formula & symmetry & theory & shear modulus (Hill average) [GPa] & Young's modulus (Hill average) [GPa] & elastic constant C11 [GPa] & elastic constant C12 [GPa] & elastic constant C13 [GPa] & elastic constant C33 [GPa] \\
\hline
Rb3SbF6 & R3, no. 146 & PET-MAD-S 1.6 (machine-learned potential) & 6.24 & 17.30 & 47.87 & 29.67 & 14.09 & 31.36 \\